Calculated properties

formula	space group	system	method	remark	result
β-silicon nitride	P63/m	defect pair of a substitutional P impurity at the Si site and a substitutional C impurity at the Si site, charge +1, Cs symmetry, local vibrational mode: the 2nd highest of 5	r²SCAN	-	squared amplitude of the normalised mass-weighted eigenvector on one N atom at a distance of 1.54 Å from the defect P 0.64; kinetic energy distribution (KED) fraction for the P atom in the defect 0.14; kinetic energy distribution (KED) fraction for the C atom in the defect 0.10; squared amplitude of the normalised mass-weighted eigenvector on one N atom at a distance of 1.38 Å from the defect C 0.03; kinetic energy fraction of the mode localized on a Si atom near the defect 0.03
diamond cubic silicon	-	defect pair of an interstitial O atom and substitutional B, charge -1, C1 but nearly Cs symmetry, local vibrational mode: the 2nd highest of 5	r²SCAN	-	kinetic energy distribution (KED) fraction for the B atom in the defect 0.72; fractional contribution to the mode kinetic energy from a Si neighbour 1.62 Å away from the O of the defect 0.16; fractional contribution to the mode kinetic energy from a Si neighbour 2.04 Å away from the B of the defect 0.06; fractional contribution to the mode kinetic energy from a Si neighbour 1.61 Å away from the O of the defect 0.04; angle between ⟨110⟩ and the displacement of the defect B atom 2 °
zinc-blende ZnSe	F-43m	defect pair of an interstitial H atom and a substitutional N impurity at the Se site, charge 0, C3v symmetry, local vibrational mode: the 2nd highest of 4, a bend or wag of H across its bond to N, 2-fold degenerate	r²SCAN	-	kinetic energy distribution (KED) fraction for the H atom in the defect 0.90; kinetic energy distribution (KED) fraction for the N atom in the defect 0.10
quartz (silica)	P3221	defect pair of a substitutional Sn impurity at the Si site and a substitutional C impurity at the Si site, charge 0, C1 symmetry, local vibrational mode: the 3rd highest of 5, in a phonon gap	r²SCAN	the structure may be metastable in r2SCAN	kinetic energy distribution (KED) fraction for the C atom in the defect 0.50; squared amplitude of the normalised mass-weighted eigenvector on one O atom at a distance of 1.41 Å from the defect C 0.16; kinetic energy fraction of the mode localized on an O atom near the defect 0.07; squared amplitude of the normalised mass-weighted eigenvector on one O atom at a distance of 1.39 Å from the defect C 0.04; tilt of the defect C atom's oscillation direction away from the c-axis 69 °
alpha-Al2O3	R-3c	interstitial O next to interstitial O, charge 0, C2 symmetry, local vibrational mode: the 3rd highest of 4 found about its light atoms, mostly of atoms other than the defect's O and O	r²SCAN	the structure may be metastable in r2SCAN	fraction of the mode's kinetic energy on an O atom 1.37 Å from the defect O (larger fraction of 2 such atoms) 0.17; mode localization by kinetic energy fraction on the more weakly participating of 2 O neighbors 1.37 Å from the defect's O 0.14; modal KE fraction (nearby Al, higher value of 2) 0.13; fraction of the mode's kinetic energy on a nearby Al atom (smaller contribution of 2 such atoms) 0.12; kinetic energy distribution (KED) fraction for the more strongly contributing of 2 Al atoms located 1.75 Å from the defect O 0.03; proportion of the vibrational mode's kinetic energy carried by an Al neighbour 1.75 Å away from the O of the defect (lesser share of 2 such neighbours) 0.02
monoclinic zirconia	-	defect pair of an interstitial H atom and a substitutional Si impurity at the Zr site, charge -1, C1 symmetry, local vibrational mode: the 5th highest of 6, a bend or wag of H across its bond to Si	r²SCAN	-	kinetic energy distribution (KED) fraction for the H atom in the defect 0.61; squared amplitude of the normalised mass-weighted eigenvector on one O atom at a distance of 1.66 Å from the defect Si 0.12; squared amplitude of the normalised mass-weighted eigenvector on one O atom at a distance of 1.63 Å from the defect Si 0.10; squared amplitude of the normalised mass-weighted eigenvector on one O atom at a distance of 1.64 Å from the defect Si 0.08; kinetic energy distribution (KED) fraction for the Si atom in the defect 0.05
diamond-cubic Ge	Fd-3m	interstitial F next to interstitial H, at the measured lattice, charge 0, C3v symmetry, local vibrational mode: the 2nd highest of 3, mainly a stretch of Ge-F	r²SCAN	the structure may be metastable in r2SCAN	kinetic energy distribution (KED) fraction for the F atom in the defect 0.86; fractional contribution to the mode kinetic energy from a Ge neighbour 1.80 Å away from the H of the defect 0.13; angle between ⟨111⟩ and the displacement of the defect F atom 0 °
InGaZnO4	P2/m	interstitial F, Ga and Zn ordered in rows, charge -1, Cs symmetry, local vibrational mode: the highest of 3, mostly of atoms other than the defect's F	r²SCAN	-	squared amplitude of the normalised mass-weighted eigenvector on one O atom at a distance of 2.35 Å from the defect F 0.43; squared amplitude of the normalised mass-weighted eigenvector on one O atom at a distance of 2.36 Å from the defect F 0.35; kinetic energy distribution (KED) fraction for the F atom in the defect 0.04
monoclinic hafnium oxide	-	defect pair of an O self-interstitial and a substitutional Si impurity at the Hf site, charge +1, at a 3-fold site of O, C1 symmetry, local vibrational mode: the only one, mainly a stretch of O-O	r²SCAN	-	kinetic energy distribution (KED) fraction for the O atom in the defect 0.49; modal KE fraction (O neighbor, 1.35 Å from defect O) 0.49
BN	F-43m	interstitial H, charge +1, Cs symmetry, local vibrational mode: the highest of 2, mainly a stretch of N-H	r²SCAN	-	kinetic energy distribution (KED) fraction for the H atom in the defect 0.94; squared amplitude of the normalised mass-weighted eigenvector on one N atom at a distance of 1.00 Å from the defect H 0.06; angle between ⟨110⟩ and the displacement of the defect H atom 16 °
ordered Hf0.5Zr0.5O2	Pc	defect pair of an O self-interstitial and an interstitial H atom, polar orthorhombic phase, Hf and Zr in alternate (001) planes, charge -3, C1 symmetry, local vibrational mode: the 4th highest of 4, mostly of atoms other than the defect's H and O	r²SCAN	may lie within the host's longitudinal optical band	kinetic energy fraction of the mode localized on an O atom near the defect 0.38; modal KE fraction (O neighbor, 2.31 Å from defect O) 0.14; modal KE fraction (O neighbor, 2.37 Å from defect O) 0.08; kinetic energy distribution (KED) fraction for the O atom in the defect 0.08
zinc-blende indium phosphide	-	defect pair of a substitutional Si impurity at the In site and a P-on-In antisite, charge +1, Cs symmetry, local vibrational mode: the 8th highest of 10 found about its light atoms, in a phonon gap	r²SCAN	the defect has a further local mode, which wasn't calculated; further local modes may be missing	kinetic energy distribution (KED) fraction for the Si atom in the defect 0.27; fractional contribution to the mode kinetic energy from a P neighbour 2.34 Å away from the Si of the defect 0.21; fractional contribution to the mode kinetic energy from a P neighbour 2.33 Å away from the Si of the defect 0.07; fractional contribution to the mode kinetic energy from a P neighbour 2.29 Å away from the Si of the defect 0.06; fractional contribution to the mode kinetic energy from a P neighbour 2.21 Å away from the Si of the defect 0.03; kinetic energy distribution (KED) fraction for the P atom in the defect 0.02
4H-silicon carbide	P63mc	defect pair of an interstitial H atom and a C self-interstitial, 4H polytype, charge +1, Cs symmetry, local vibrational mode: the 2nd highest of 6, mainly a stretch of C-C	r²SCAN	-	fraction of the mode's kinetic energy on one C atom 1.34 Å from the defect C atom 0.54; kinetic energy distribution (KED) fraction for the C atom in the defect 0.38; kinetic energy distribution (KED) fraction for the H atom in the defect 0.07; tilt of the defect C atom's oscillation direction away from the c-axis 76 °
wurtzite gallium nitride	-	defect pair of an interstitial H atom and a substitutional P impurity at the N site, charge +1, Cs symmetry, local vibrational mode: the 6th highest of 6 found about its light atoms, mostly of atoms other than the defect's H, in a phonon gap	r²SCAN	the structure may be metastable in r2SCAN	kinetic energy fraction of the mode localized on a P atom near the defect 0.40; squared amplitude of the normalised mass-weighted eigenvector on one N atom at a distance of 1.02 Å from the defect H 0.26; modal KE fraction (nearby Ga, higher value of 2) 0.12; fraction of the mode's kinetic energy on a nearby Ga atom (smaller contribution of 2 such atoms) 0.04; fractional contribution to the mode kinetic energy from a Ga neighbour 1.88 Å away from the H of the defect 0.04; kinetic energy distribution (KED) fraction for the H atom in the defect 0.02
c-indium oxide	-	defect pair of an interstitial H atom and a substitutional Si impurity at the In site, charge +2, C1 symmetry, local vibrational mode: the 5th highest of 7	r²SCAN	-	squared amplitude of the normalised mass-weighted eigenvector on one O atom at a distance of 1.70 Å from the defect Si 0.37; kinetic energy distribution (KED) fraction for the Si atom in the defect 0.34; kinetic energy distribution (KED) fraction for the more strongly contributing of 2 O atoms located 1.69 Å from the defect Si 0.14; proportion of the vibrational mode's kinetic energy carried by an O neighbour 1.69 Å away from the Si of the defect (lesser share of 2 such neighbours) 0.07; angle between ⟨110⟩ and the displacement of the defect Si atom 25 °
zincite (zinc oxide)	-	substitutional P impurity at the Zn site, charge +3, C3v symmetry, local vibrational mode: the 3rd highest of 3 found about its light atoms, mostly of atoms other than the defect's P	r²SCAN	further local modes may be missing	fractional contribution to the mode's kinetic energy from the largest contributor of 4 oxygen atoms 1.57 Å from the defect's phosphorus 0.27; kinetic energy distribution (KED) fraction for the 2nd most contributing of 4 O atoms located 1.57 Å from the defect P 0.25; kinetic energy distribution (KED) fraction for the 3rd most contributing of 4 O atoms located 1.57 Å from the defect P 0.24; fraction of the mode's kinetic energy on one O atom 1.57 Å from the defect P (4th largest among 4 such O atoms) 0.23
cubic aluminum arsenide	-	substitutional Be impurity at the Al site, charge -1, Td symmetry, local vibrational mode: the only one, 3-fold degenerate	r²SCAN	-	kinetic energy distribution (KED) fraction for the Be atom in the defect 0.87
β-gallium oxide	-	defect pair of a substitutional N impurity at the O site and a substitutional C impurity at the O site, charge +3, at a 3-fold site of O, C1 symmetry, local vibrational mode: the 2nd highest of 2, mainly a stretch of O-C	r²SCAN	the structure may be metastable in r2SCAN	kinetic energy distribution (KED) fraction for the C atom in the defect 0.65; squared amplitude of the normalised mass-weighted eigenvector on one O atom at a distance of 1.37 Å from the defect C 0.28; kinetic energy distribution (KED) fraction for the N atom in the defect 0.03
zircon-type hafnium silicate	-	defect pair of an interstitial H atom and a Si-on-Hf antisite, charge -1, C1 symmetry, local vibrational mode: the 3rd highest of 4, mostly of atoms other than the defect's H and Si, in a phonon gap	r²SCAN	-	squared amplitude of the normalised mass-weighted eigenvector on one O atom at a distance of 1.72 Å from the defect Si 0.55; kinetic energy fraction of the mode localized on a Si atom near the defect 0.17; squared amplitude of the normalised mass-weighted eigenvector on one O atom at a distance of 1.66 Å from the defect Si 0.04; kinetic energy distribution (KED) fraction for the H atom in the defect 0.03; kinetic energy distribution (KED) fraction for the Si atom in the defect 0.03